{"formula": "Ho3GaO6 (110) surface", "sg": "Cmc2_1, orthorhombic", "xc": "the study of adsorption in HSE06+D4 (starting from r2SCAN's structures)", "remark": "at this coverage", "energy change on hydrogen adsorption using the HSE06 hybrid functional with Grimme's D4 dispersion [eV]": 1.09}
{"formula": "ScTi2N3 (010) surface", "sg": "Immm, orthorhombic", "xc": "the study of adsorption in HSE06+D4 (starting from r2SCAN's structures)", "energy change on hydrogen adsorption using the HSE06 hybrid functional with Grimme's D4 dispersion [eV]": 0.16, "energy change on chlorine adsorption using the HSE06 hybrid functional with Grimme's D4 dispersion [eV]": -2.08, "E_ads(H) − E_ads(Cl) (HSE06+D4) [eV]": 2.24}
{"formula": "Rb2S2 (10-10) surface", "sg": "P-62m, hexagonal", "xc": "the study of adsorption in HSE06+D4 (starting from r2SCAN+rVV10's structures)", "energy change on hydrogen adsorption using the HSE06 hybrid functional with Grimme's D4 dispersion [eV]": 0.48}
{"formula": "CaAl2O4 (010) surface", "sg": "P2_1/m, monoclinic", "case": "slab: large", "xc": "the study of adsorption in HSE06+D4 (starting from r2SCAN's structures)", "remark": "at this coverage", "energy change on hydrogen adsorption using the HSE06 hybrid functional with Grimme's D4 dispersion [eV]": 1.68}